{"compound": "Ca₂PN₃(001)", "space_group": "#64", "system": "16.8 Å thin film", "method": "AM05", "CBM depth below vacuum [eV]": 1.16}
{"compound": "PbRuTeO₆(11-20)", "space_group": "#149", "system": "5.3 Å thin film", "method": "DFT-r2SCAN", "CBM depth below vacuum [eV]": 5.33}
{"compound": "SrAg2Te2", "space_group": "C2/c", "system": "(001) surface, 6.8 Å film", "method": "DFT (LDA)", "CBM depth below vacuum [eV]": 3.81}
{"compound": "Hf₂ZrTiSe₈", "space_group": "#10", "system": "2D slab, 2L", "method": "HISS+SOC", "CBM depth below vacuum [eV]": 5.09}
{"compound": "Sr₃BeN₂O(110)", "space_group": "#123", "system": "7.9 Å thin film", "method": "BEEF-vdW", "CBM depth below vacuum [eV]": 2.41}
{"compound": "ScAgTe2O8", "space_group": "Cmmm", "system": "(010) surface, 10.7 Å film", "method": "HLE16", "CBM depth below vacuum [eV]": 7.55}
{"compound": "MgS₂(110)", "space_group": "#205", "system": "8.6 Å thin film", "method": "TM", "CBM depth below vacuum [eV]": 3.30}
{"compound": "Sr₂UCu₂S₅(010)", "space_group": "#12", "system": "7.8 Å thin film", "method": "HSE12", "CBM depth below vacuum [eV]": 3.55}